DFT results

With HSE06, we obtain for tetragonal Pd₂LaB₂C (#139) (remark: doubtful: it includes the strain energy of another functional's geometry) a heat of formation of -0.6 eV per atom.
With r2SCAN+D3(BJ), we obtain for tetragonal VPO₅ (#129) a heat of formation of -2.4 eV per atom. Experimentally, VPO5 (phase not stated) has a formation enthalpy of -1658.5 kJ/mol (298 K).
Calculations on tetragonal V₂WTaGe₂ (#99) with SCAN yield a heat of formation of -0.2 eV per atom.
With SCAN, we obtain for tetragonal AuNaC₂ (#123) (remark: doubtful: it includes the strain energy of another functional's geometry) a heat of formation of 0.2 eV per atom.
With PBEsol, we obtain for tetragonal In₃Mg (#139) a heat of formation of -0.1 eV per atom.
Calculations on tetragonal ordered Sn₀.₁₂₅Ge₀.₆₂₅Si₀.₂₅ (#82) with rev-vdW-DF2 yield a heat of formation of 0.1 eV per atom.
Calculations on LaPdHgGa2 (I-4m2) with r2SCAN+SOC yield a heat of formation of -0.7 eV per atom.
With TPSS, we obtain for tetragonal SnAl₄ (#87) a heat of formation of 0.1 eV per atom.
With LAK, we obtain for cubic GaOsNbBe (#216) a heat of formation of -0.2 eV per atom.
Calculations on tetragonal HgRb₂GeSe₄ (#121) with PET-OMAD-S (machine-learned potential) yield a heat of formation of -0.7 eV per atom.
With SevenNet-l3i5 (machine-learned potential), we obtain for TiAg3 (P63/mmc) a heat of formation of 0.1 eV per atom.
Calculations on LaTeF (P-6m2) with PBEsol yield a heat of formation of -2.8 eV per atom.
With PBEsol, we obtain for rhombohedral AuAg₃Te₂ (#155) a heat of formation of 0.1 eV per atom.
With PBEsol, we obtain for tetragonal Ga₇As₆N (#119) a heat of formation of -0.2 eV per atom.
Calculations on tetragonal ordered PbS₀.₆Te₀.₄ (#119) with MACE-MPA-0 (machine-learned potential) yield a heat of formation of -0.3 eV per atom.
With PBEsol, we obtain for Cs2Au2Zn2TeSe3 (Cm) a heat of formation of -0.7 eV per atom.